Calculated properties

Compound	Symmetry	Functional	Result
Y3Hf3CoTe2	#189	r2SCAN meta-GGA	nearest neighbours (Hf–Co) 2.62 Å; nearest neighbours (Y–Te) 3.13 Å
Mg3Se2S	#9	r2SCAN+rVV10	gap slope with pressure 90.0 meV/GPa; calculated gap slope with log volume -4.87 eV; calculated least direct gap slope with log volume -4.87 eV; hydrostatic bulk modulus 54.1 GPa